Computed values

According to r2SCAN+rVV10, K2PtSiTe4 [I4/mcm] has a net magnetic moment of 0.00 μB/atom.
According to HSE06, Sr16AcBi8Sc7O48 [P-1] has a net magnetic moment of 0.00 μB/atom.
According to r2SCAN, Ni3Pt13 [Amm2] has a net magnetic moment of 0.43 μB/atom.
At the r2SCAN level, SnGeO4 [P2/c] shows a net magnetic moment of 0.00 μB/atom.